amorphous HfO₂ bearing 6.7 OH groups per square nanometer, Hf atom (bonded to 4 I, and to 2 O of the surface) of intact adsorbed HfI4, coverage 0.84 per nm² | HSE06 ΔSCF on r2SCAN+rVV10 geometries (remark: its lab check passed, but had no case like this; one small patch, and a learned potential made the glass; less sure for a transition metal in a compound) | Hf 4f7/2 relative binding energy (substrate line set to zero): 0.96 eV
amorphous SiO2 with 4.1 OH per nm², Hf atom (bonded to 4 N, and to O of the surface) of intact adsorbed Hf(NEtMe)4, coverage 0.69 per nm² | r2SCAN ΔSCF on r2SCAN+rVV10 geometries (remark: not checked against measurements; one small patch, and a learned potential made the glass; the surface is metastable, as it has a lower form; at best metastable, as a reacted form is lower; less sure for a transition metal in a compound) | Hf 4f7/2 BE shift (ref. Hf bound to 4 N in gaseous TEMAH): 0.67 eV | initial-state part of the Hf 4f7/2 shift (relative to Hf bonded to 4 N in gaseous Hf(NEtMe)4): 1.25 eV | final-state (screening) part of the Hf 4f7/2 shift (relative to Hf bonded to 4 N in gaseous Hf(NEtMe)4): -0.58 eV
Si0.5Ge0.5(100)-(2×1), with one H on each dimer atom, Hf atom (bonded to 4 Cl and H) of intact adsorbed HfCl4, coverage 0.82 per nm² | HSE06 ΔSCF on r2SCAN+rVV10 geometries (remark: not checked against measurements; one random arrangement of the alloy; less sure, as electrons probably drifted into a level that the hole pulls down; less sure for a transition metal in a compound) | Hf 4f7/2 binding energy shift relative to Hf bonded to 4 Cl in gas-phase HfCl₄: -1.92 eV
H-covered Si(100)-p(2×1) with all dimers doubly occupied (one H per dimer Si), Hf atom (in C13H17HfO; bonded to O and 10 C, and to Si of the surface) of the adsorbed product of the step Si-H* + Hf(MeCp)2Me(OMe) → Si-Hf(MeCp)2(OMe)* + CH4, coverage 0.85 per nm² | r2SCAN ΔSCF on r2SCAN+rVV10 geometries (remark: not checked against measurements; the product may have lower forms; less sure for a transition metal in a compound) | core-level Hf 4f7/2 binding-energy shift (relative to Hf bonded to O and 11 C in gaseous Hf(MeCp)2Me(OMe)): -0.34 eV | initial-state part of the Hf 4f7/2 shift (relative to Hf bonded to O and 11 C in gaseous Hf(MeCp)2Me(OMe)): 1.17 eV | final-state (screening) part of the Hf 4f7/2 shift (relative to Hf bonded to O and 11 C in gaseous Hf(MeCp)2Me(OMe)): -1.51 eV
amorphous Al₂O₃ bearing 7.2 OH groups per square nanometer, Hf atom (in C12H33HfN4; bonded to 4 N, and to O of the surface) of reacted Hf(NEtMe)4 (turned into C12H33HfN4 (with H from the slab, on O)), coverage 0.45 per nm² | r2SCAN ΔSCF on r2SCAN+rVV10 geometries (remark: not checked against measurements; one small patch, and a learned potential made the glass; the surface is metastable, as it has a lower form; other products may be lower; less sure for a transition metal in a compound) | Hf 4f7/2 BE shift (ref. Hf bound to 4 N in gaseous TEMAH): 0.63 eV | initial-state part of the Hf 4f7/2 shift (relative to Hf bonded to 4 N in gaseous Hf(NEtMe)4): 1.17 eV | final-state (screening) part of the Hf 4f7/2 shift (relative to Hf bonded to 4 N in gaseous Hf(NEtMe)4): -0.54 eV
β-Si3N4(0001) with 6.0 NH2 and 6.0 NH per nm², Hf atom (bonded to 4 F, and to N of the surface) of intact adsorbed HfF4, coverage 0.67 per nm² | PBEsol ΔSCF on r2SCAN+rVV10 geometries (remark: not checked against measurements; less sure, as electrons probably drifted into a level that the hole pulls down; less sure for a transition metal in a compound) | Hf 4f7/2 binding energy shift relative to Hf bonded to 4 F in gas-phase HfF₄: -3.65 eV
bare Pnma-NiSi(010) (shortest cell edge along b), Hf atom (bonded to 4 Cl, and to 2 Ni and Si of the surface) of intact adsorbed HfCl4, coverage 0.89 per nm² | RPBE ΔSCF on r2SCAN+rVV10 geometries (remark: not checked against measurements; the thin slab distorts; the surface is metastable, as it has a lower form; less sure for a transition metal in a compound) | ΔEB(Hf 4f7/2) relative to Hf bound to 4 Cl in HfCl₄(g), with the adsorbate-free work function φ added to the Fermi-referenced EB: -3.26 eV
amorphous InGaZnO₄ bearing 6.9 OH groups per square nanometer, Hf atom (in C6H18HfN3; bonded to 3 N, and to 2 O of the surface) of the adsorbed product of the step O-H* + Hf(NMe2)4 → O-Hf(NMe2)3* + HNMe2, coverage 0.86 per nm² | PBEsol ΔSCF on r2SCAN+rVV10 geometries (remark: not checked against measurements; one small patch, and a learned potential made the glass; the surface is metastable, as it has a lower form; the product may have lower forms; less sure for a transition metal in a compound) | shift of the Hf 4f7/2 core-electron binding energy (CEBE) from that of Hf bonded to 4 N in an isolated Hf(NMe2)4 molecule: 0.01 eV
bare Mo(110), Hf atom (in C10H9ClHf; bonded to 10 C and Cl, and to 3 Mo of the surface) of reacted HfCp2Cl2 (split into C10H9ClHf (on Mo), H (on Mo) and Cl (on Mo)), coverage 0.89 per nm² | RPBE ΔSCF on r2SCAN+rVV10 geometries (remark: not checked against measurements; other products may be lower; less sure for a transition metal in a compound) | core-level Hf 4f7/2 binding-energy shift (relative to Hf bonded to 2 Cl and 10 C in gaseous HfCp2Cl2, after adding the adsorbate-free surface's work function): -2.09 eV